Calculated properties

monoclinic HfO2 (P21/c), N on O's site next to interstitial H | DFT-HSE06 | metastable (4+/3+) transition level above the valence band 1.02 eV | metastable (4+/3+) transition level below the conduction band 4.67 eV | metastable (3+/2+) triple donor level above the valence band 0.82 eV | metastable (3+/2+) triple donor level below the conduction band 4.87 eV | metastable (2+/+) double donor level above the valence band 2.01 eV | metastable (2+/+) double donor level below the conduction band 3.68 eV